- Cr4GeMnSe8 [F-43m]: r²SCAN enthalpy of formation -0.75 eV atom⁻¹
- FNTa [C2/m]: r²SCAN average volume per atom 13.6 Å3/atom
- Br6FeNb [P1]: r2SCAN+U magnetization M 0.38 Bohr magnetons per atom
- AsLi2Na [Fm-3m]: r²SCAN magnetization M 0.00 Bohr magnetons per atom